## Rb2B2S5 [Pnma]
r2SCAN+rVV10 results
density-of-states mass of conduction electrons: 4.3 m0
effective conduction band density of states (300 K): 2.2e+20 per cm³
CB1–CB2 separation: 0.00 eV
hole effective mass mp*: 3.7 m0
density of states effective mass of holes: 7.3 m0
effective density of states in the valence band at 300 K: 4.9e+20 per cm³